Calculated properties

r²SCAN predicts that Mo5Ni (C2/m) has an a of 9.087 Å, a b lattice parameter of 2.601 Å, a unit cell dimension c of 8.613 Å, a mass per unit volume of 9.940 g cm⁻³, an average nearest-neighbour interatomic distance of 2.601 Å and a β (conventional cell) of 117.9 deg.
PET-OMat-S (machine-learned potential) predicts that Al2Ti2W (C2/m) (-1.2% biaxial strain in the (001) plane) has a volume of 15.9 Å^3/atom.